First-principles data

low-density a-InGaZnO<sub>4</sub> (ρ = 5.53 g/cm³), O atom (neighbours Zn at 2.00 Å (which has 4 O), Zn at 2.06 Å (5 O), Zn at 2.12 Å (4 O), In at 2.17 Å (6 O); 3.56 Å from the defect) at an O vacancy holding one H (charge 0; as H on metal; the missing O was bonded to 1 In, 1 Ga and 2 Zn; nearest metals Ga at 1.9 Å, Zn at 2.0 Å, In at 2.2 Å, Zn at 2.7 Å and Ga at 3.5 Å) | LAK on r2SCAN geometries (remark: a learned potential made the glass; it may ionize in a larger cell; this form is never the stable one in HSE06) | integrated s spin density within the atom's PAW sphere 0.011 electrons | p component of the local spin magnetization in the PAW sphere 0.055 electrons